First-principles data

V_O near the a-HfO2/a-SiO2 interface, 2-coordinated site (all Si) in amorphous SiO2, 3.1 Å away from interface 1; HSE06 (remark: one site in one model; a metastable level; this method missed its lab check); defect level (+2/+1) above E_V of a-HfO2: 3.21 eV; thermodynamic transition level (+2/+1), energy below the conduction band minimum of amorphous HfO2: 2.34 eV; defect level (+2/+1) above E_V of a-SiO2: 4.01 eV; thermodynamic transition level (+2/+1), energy below the conduction band minimum of amorphous SiO2: 3.47 eV; defect level (+1/0) above E_V of a-HfO2: 2.32 eV; thermodynamic transition level (+1/0), energy below the conduction band minimum of amorphous HfO2: 3.24 eV